| crystal | system | theory | remark | result |
|---|---|---|---|---|
| glassy Ge–O (33.3 at.% Ge and 66.7 at.% O) | electrons trapped by the film itself, avg. over sites | HSE | this method missed its lab check; a learned potential made the glass; often inside a band | vertical charge transition level above the VBM, charge -1 to -2 6.15 eV; -1 → -2 charge transition level below the conduction band bottom, atoms fixed in the relaxed structure of charge state -1 -0.96 eV |
| glassy Si–N–O (40 at.% Si, 40 at.% N and 20 at.% O) | Co replacing Si (CoSi), avg. over sites | HSE | this method missed its lab check in oxides; a learned potential made the glass; only 3 of 6 sites gave a value | vertical charge transition level above the VBM, charge -1 to 0 0.44 eV; -1 → 0 charge transition level below the conduction band bottom, atoms fixed in the relaxed structure of charge state -1 4.36 eV |